Simulation summary

## V_O + NH near the interface of a-SiO$_2$ on a-InGaZnO$_4$ (model no. 2), 0.5 angstroms inside the InGaZnO$_4$ (amorphous) from interface 1
DFT-HSE06 results
remark: one site in one model; the passivant doesn't stay bonded at the defect
net spin moment (charge state +3): 1 μB
largest Hirshfeld spin of one atom, on N (charge state +3): 0.64 μB

## monoclinic ZrO2 (space group P21/c), N on O's site, charge -1, on the O site with 4 Zr at 2.15 to 2.27 Å
DFT-r2SCAN results
remark: such values missed their lab check
initial-state O 1s binding-energy shift from the perfect crystal (one atom 2.6 Å from the defect's centre): -0.29 eV
initial-state O 1s binding-energy shift from the perfect crystal (mean over 3 atoms 2.7 Å from the defect's centre): -0.20 eV
initial-state O 1s binding-energy shift from the perfect crystal (one atom 2.8 Å from the defect's centre): -0.20 eV
initial-state O 1s binding-energy shift from the perfect crystal (mean over 3 atoms 3.0 Å from the defect's centre): -0.19 eV
initial-state O 1s binding-energy shift from the perfect crystal (one atom 3.3 Å from the defect's centre): -0.21 eV
initial-state O 1s binding-energy shift from the perfect crystal (one atom 3.6 Å from the defect's centre): -0.21 eV

## bare Mo(110) slab, 1,3-dimethylimidazol-2-ylidene adsorbed, A = 1.12 nm² per cell
rev-vdW-DF2//r2SCAN+rVV10 results
remark: this method missed its lab check on desorption
molecular adsorption energy (negative if bound): -3.39 eV

## CH2CHC adsorbed on Al-terminated γ-TiAl(110)
rev-vdW-DF2 results
net Bader charge on the adsorbate: -2.00 e
work function change on adsorption (one adsorbate per 1.37 nm²): -0.18 eV
highest harmonic wavenumber of the adsorbate: 3108 cm-1